Compound; Space group; Functional; Single-crystal elastic constant C33 [GPa]; Single-crystal elastic constant C44 [GPa]; Poisson's ratio from the Hill-averaged bulk and shear moduli; Longitudinal wave velocity of the polycrystalline aggregate [km/s]; Polycrystalline shear wave velocity [km/s]; Debye temperature from elastic constants [K]
AuLiPt₄Zn₆; I4/mmm; PBEsol; 175.7; 78.02; 0.330; 4.129; 2.081; 287.6